First-principles data

Zr4Cr4Si7 (I4/mmm, #139); r²SCAN; nearest-neighbour Si–Si distance 2.37 Å; shortest Cr–Si distance 2.47 Å; shortest Zr–Si distance 2.73 Å
Y4BSe2S (I-4m2, #119); r²SCAN; shortest Y–B distance 2.55 Å; shortest Y–S distance 2.77 Å; shortest Y–Se distance 2.81 Å
Sr2PdP3 (P2_1/c, #14); r²SCAN; nearest-neighbour P–P distance 2.18 Å; shortest Pd–P distance 2.34 Å; shortest Sr–P distance 3.12 Å
Ba2Ag7In (P-4m2, #115); r²SCAN; nearest-neighbour Ag–Ag distance 2.74 Å; shortest Ag–In distance 2.81 Å; shortest Ba–Ag distance 3.56 Å
NdNi2In (Pmma, #51); r²SCAN; nearest-neighbour Ni–Ni distance 2.52 Å; shortest Ni–In distance 2.62 Å; shortest Nd–Ni distance 2.70 Å
FrLi2Bi (Pmmn); r2SCAN+rVV10; nearest-neighbour Li–Li distance 2.85 Å; shortest Li–Bi distance 2.87 Å; shortest Fr–Li distance 3.74 Å
USn3 (Pm-3m); r²SCAN; shortest U–Sn distance 3.30 Å
Y6ZnSe3S2 (C2/m, #12); r²SCAN; shortest Y–Zn distance 2.78 Å; shortest Y–S distance 2.80 Å; shortest Y–Se distance 2.91 Å
Na2PmAcTe4 (P2/m, #10); r2SCAN+rVV10; shortest Pm–Te distance 3.18 Å; shortest Na–Te distance 3.21 Å; shortest Ac–Te distance 3.30 Å
Cr3CN (Cmcm, #63); r²SCAN; shortest Cr–N distance 1.93 Å; shortest Cr–C distance 2.00 Å
La2YBi3 (I4/mmm); r2SCAN+rVV10; shortest Y–Bi distance 3.19 Å; shortest La–Bi distance 3.25 Å
Ca2Ni5Sb3 (Cmc2_1, #36); r²SCAN; shortest Ni–Sb distance 2.46 Å; nearest-neighbour Ni–Ni distance 2.47 Å; shortest Ca–Ni distance 2.90 Å
HoHP4O12 (P21/c); r²SCAN; shortest H–O distance 1.01 Å; shortest P–O distance 1.48 Å; shortest Ho–O distance 2.24 Å
Hf3CP2 (P-3m1, #164); r²SCAN; shortest Hf–C distance 2.37 Å; shortest Hf–P distance 2.57 Å
MgAg8Au2 (C2/m, #12); r²SCAN; nearest-neighbour Ag–Ag distance 2.89 Å; shortest Ag–Au distance 2.89 Å; shortest Mg–Ag distance 2.90 Å
FePaTcO6 (P-31c, #163); r2SCAN+U; shortest Tc–O distance 2.01 Å; shortest Fe–O distance 2.08 Å; shortest Pa–O distance 2.18 Å